| Crystal | Space group | Case | Functional | Remark | Result |
|---|---|---|---|---|---|
| aluminum oxide chloride (AlOCl) | Pca21 | at 600 K | r2SCAN+rVV10 | - | lattice contribution to the thermal conductivity 2.9 W/m-K; lattice contribution to thermal conductivity in the isotopically pure limit 2.9 W/m-K; phonon thermal conductivity κph in grains of size 100 nm 2.8 W/m-K; lattice thermal diffusivity 1.4 mm²/s; heat capacity at constant volume (Cv) 2.06 MJ/(m³ K); mode-heat-capacity-weighted average anharmonic linewidth as a percentage of frequency 5.8 |
| half-Heusler ThPtSn | - | - | r2SCAN + spin-orbit coupling | The undoped crystal's own electrons and holes change the coefficient by 10 μV/K or more up to 10¹⁸ per cm³ at 600 K and up to 10¹⁹ at 900 K, and the second set's often at heavier doping and lower temperature too. Those values hang on the gap, and on giving electrons and holes the same relaxation time. HSE06 gives these bands a gap of 0.95 eV | electrical conductivity per relaxation time σ/τ of the undoped material at 600 K 0.016 ×10¹⁸ per Ω m s; electrical conductivity per relaxation time σ/τ of the undoped material at 900 K 0.33 ×10¹⁸ per Ω m s |
| Cd3BeO4 | Pmn21 | - | r2SCAN | - | refractive index for polarisation parallel to the a-axis 2.226; refractive index for light polarized along the b axis 2.218; n (E ∥ c) 2.224 |
| KNa3WO5 | C2/m | - | r2SCAN | - | convex hull distance ΔE_hull 0.0 meV atom⁻¹; cohesion energy 4.79 eV/atom; ρ 4.22 g/cm3; ΔHf (incl. SOC) -2.160 eV/atom |
| CaLaMnMoO6 | Pc | - | r2SCAN+U | - | vibrational free energy at 50 K 57 meV atom⁻¹; vibrational free energy at 100 K 55 meV atom⁻¹; vibrational free energy at 200 K 45 meV atom⁻¹; vibrational free energy at 298 K 26 meV atom⁻¹; vibrational free energy at 600 K -70 meV atom⁻¹; vibrational free energy at 1000 K -253 meV atom⁻¹ |
| MnCuSb | F-43m | - | PBEsol | - | current-weighted carrier mean free path ℓ (300 K) 7.7 nm; magnitude of the current spin polarization 0.0 % |
| Li2SnS3 | C2/c | - | r2SCAN | without LO-TO splitting | highest optical phonon frequency at Γ 384 cm⁻¹ |
| Mg3Au | P-3c1 | - | r2SCAN | has imaginary modes | max. phonon frequency 317 cm⁻¹ |